DFT results

| crystal | system | theory | d(W–F) [Å] |
|---|---|---|---|
| gaseous tungsten hexafluoride (WF6) | W atom (bonded to 6 F), isolated molecule | r²SCAN+rVV10 | 1.84 |